First-principles data

Task: estimate the r2SCAN molecular dynamics result for a recoiling N atom in Si2N2O (sinoite structure, axes c < b < a, bonded to 3 Si, 200-atom cell at 0 K, kicked about 3° off the line of one of its bonds, towards that neighbour, 3° from pointing at a bonded neighbour, 167° from the c axis, on a line that passes 0.1 Å from the Si atom 1.7 Å ahead) (remark: this method missed its lab check in oxides; a lower window of damage may have been missed; from the kinematics of one head-on collision with a free atom).
Answer: threshold Xe ion energy for any lasting displacement damage 203 eV and minimum incident electron energy to transfer the threshold displacement energy (any surviving defect) 339 keV